Calculated properties

formula & symmetry & case & theory & remark & result \\
\hline
hexagonal La2O3 & P-3m1 & neutral La vacancy, under +2% of biaxial strain in the (0001) plane, 30-atom cell & PBE & doubtful & total spin magnetic moment of the cell 2.996 μB \\
Hf4ZrTi3S16 & P-3m1 & neutral Li interstitial, 24-atom cell & HSE06 & doubtful & total spin magnetic moment of the cell 0.001 μB; highest spin magnetic moment among all atomic sites 0.003 μB \\
ordered Hf0.25Ti0.75O2 & Amm2, #38 & F substituting for O (F_{O}) (site 5 of 6), with 12.5% fluorine & rev-vdW-DF2+U & - & total spin magnetic moment of the cell 1 μB; highest spin magnetic moment among all atomic sites 0.456 μB \\
wurtzite CdSe & - & I substituting for Se (I_{Se}), with 25% iodine & PBE & doubtful & total spin magnetic moment of the cell 0.095 μB; highest spin magnetic moment among all atomic sites 0.022 μB \\
Y3ScIn4Al4N12 & P3m1 & neutral N vacancy (site 1 of 6), 24-atom cell & PBE & doubtful & total spin magnetic moment of the cell 0.426 μB; highest spin magnetic moment among all atomic sites 0.140 μB \\
In2PO5 & P-1, #2 & As substituting for O (As_{O}) (site 1 of 5), 1 out of 20 & PBE & - & total spin magnetic moment of the cell 1 μB; highest spin magnetic moment among all atomic sites 0.248 μB \\
ordered MoS0.5Se1.5 & P-6m2, #187 & Cl substituting for S (Cl_{S}), 1 out of 6 & LDA & doubtful & total spin magnetic moment of the cell 0.000 μB; highest spin magnetic moment among all atomic sites 0.000 μB \\
ordered Ge1.5Si1.5N4 & Imm2, #44 & Ga substituting for Ge (Ga_{Ge}) (6-fold site), 1 out of 6 & r²SCAN & doubtful & total spin magnetic moment of the cell 0.459 μB; highest spin magnetic moment among all atomic sites 0.079 μB \\